With r²SCAN+SOC, we obtain for HfSc5Ru8In2 (P2/m, no. 10) a density of states N(E) averaged over approximately EF ± 0.4 eV of 0.760 states/eV per atom.